Formula  Symmetry  System  Method  Remark  Result  experimental value
wurtzite CdSe  P63mc  V substituting for Cd, 1 in 18  r2SCAN  doubtful: the moment doesn't fit the electron count, so bands are partly filled on this k-mesh  calculated maximum bandgap in the neighbourhood of the Fermi energy 0.661 eV; calculated ε(lowest unoccupied) − ε(highest occupied) 0.000 eV  undoped CdSe (hexagonal, P63mc): band gap 1.7 eV
PbSn2Te3  Immm, orthorhombic  -  HISS+SOC  -  calculated bandgap energy 0.00 eV  -